We ran PBEsol on a substitutional Si impurity at the Ge site in β-trigermanium tetranitride [P6_3/m] (1 out of 12) and found that its unit-cell edge length a is 8.011 Å, its unit cell dimension c is 3.068 Å, its ⟨d⟩ from the doped site to its 4 NNs is 1.751 Å and its lattice volume change on a per-atom basis is -1.347 %.

When a free-standing 2D crystal of zirconium(IV) selenide is calculated with PBEsol, the unit-cell edge length a is 3.740 Å, the ⟨dNN⟩ is 2.676 Å, the thickness t measured between outermost atomic centres is 3.161 Å and the average distance from Se to its 3 nearest neighbors is 2.676 Å.

We ran PBE on RuNi3N [C2/m] and found that its unit-cell edge length a is 8.548 Å, its b-axis lattice constant is 5.928 Å, its unit cell dimension c is 4.281 Å, its theoretical density is 8.937 g/cm3, its ⟨dNN⟩ is 1.907 Å and its cell angle beta (conventional cell) is 94.07 °.

When a film, in (0001) orientation, of niobium disilicide (thickness ≈ 13 Å) is calculated with PBE, the unit-cell edge length a is 4.812 Å, the b-axis lattice constant is 8.335 Å, the ⟨dNN⟩ is 2.584 Å and the thickness t measured between outermost atomic centres is 11.09 Å.

When a substitutional Au impurity at the Pd site in cubic palladium diselenide (1 out of 8) is calculated with PBE, the unit-cell edge length a is 6.302 Å, the ⟨d⟩ from the doped site to its 6 NNs is 2.741 Å and the lattice volume change on a per-atom basis is 1.654 %.

When a substitutional Zr impurity at the Ti site in half-Heusler TiFeSb (1 out of 8) is calculated with PBE, the unit-cell edge length a is 5.998 Å, the ⟨d⟩ from the doped site to its 4 NNs is 2.644 Å and the lattice volume change on a per-atom basis is 1.389 %.

We ran r²SCAN on a substitutional Pb impurity at the In site (site 2 of 3) in Th3In5 [Cmcm] (1 out of 20) and found that its unit-cell edge length a is 10.32 Å, its b-axis lattice constant is 8.294 Å, its unit cell dimension c is 10.41 Å, its ⟨d⟩ from the doped site to its 10 NNs is 3.301 Å and its lattice volume change on a per-atom basis is 0.276 %.

When Cl substituting for Te (site 3 of 5) in Sn2Sb2Te5 [Cm] (1 in 20) is calculated with r²SCAN, the unit-cell edge length a is 13.95 Å, the b-axis lattice constant is 6.273 Å, the unit cell dimension c is 9.875 Å, the ⟨d⟩ from the doped site to its 5 NNs is 3.186 Å and the lattice volume change on a per-atom basis is 0.122 %.

We ran PBEsol on Pt3NiAl6 [P3m1] and found that its unit-cell edge length a is 4.156 Å, its unit cell dimension c is 10.24 Å, its theoretical density is 8.736 g/cm3, its ⟨dNN⟩ is 2.493 Å and its shortest interatomic distance is 2.428 Å.

We ran r²SCAN on a substitutional F impurity at the C site (site 2 of 2) in TiMoCN [P3m1] (1 out of 8) and found that its unit-cell edge length a is 2.931 Å, its unit cell dimension c is 11.09 Å, its ⟨d⟩ from the doped site to its 6 NNs is 2.322 Å and its lattice volume change on a per-atom basis is 0.893 %.

We ran PBEsol on a substitutional O impurity at the N site in wurtzite aluminium nitride (+2.4% biaxial strain in the (0001) plane, 1/24 doping) and found that its unit-cell edge length a is 3.189 Å, its unit cell dimension c is 4.932 Å, its ⟨d⟩ from the doped site to its 4 NNs is 1.979 Å and its lattice volume change on a per-atom basis is 0.531 %.

When a substitutional Co impurity at the In site in thiospinel iron diindium tetrasulfide (25% Co substitution) is calculated with PBE, the unit-cell edge length a is 10.38 Å, the ⟨d⟩ from the doped site to its 6 NNs is 2.379 Å and the lattice volume change on a per-atom basis is -8.008 %.